Simulation summary

rhombohedral Ga6Al2P5Sb3 (R3m), neutral aluminum vacancy (site 2 of 2), vs. pure elements, 48 atoms/cell
functional: r²SCAN
E_f: 1.85 eV

orthorhombic Ru3Co3Ge2Si4 (Amm2), neutral cobalt-on-germanium antisite defect, vs. pure elements, 36 atoms/cell
functional: N12
remark: doubtful: it includes the strain energy of another functional's geometry
E_f: 0.25 eV